Calculated properties

| formula | symmetry | method | result |
|---|---|---|---|
| HfZr2O6 | Pbca | r2SCAN meta-GGA | heat of formation -3.75 eV atom⁻¹ |
| In2GeSe5 | Cmce | r2SCAN+rVV10 | net magnetic moment μ 0.00 Bohr magnetons per atom |
| Co6InN3 | Pmmm | r2SCAN meta-GGA | largest local moment 1.53 Bohr magnetons; magnetisation μ0M 0.24 T; magnitude of the spin polarization at the Fermi level 9 %; lowest energy among non-FM spin configurations, referenced to FM -22 meV per magnetic atom |
| Hf3W3Tc3Zn | P4mm | r2SCAN meta-GGA | net magnetic moment μ 0.00 Bohr magnetons per atom |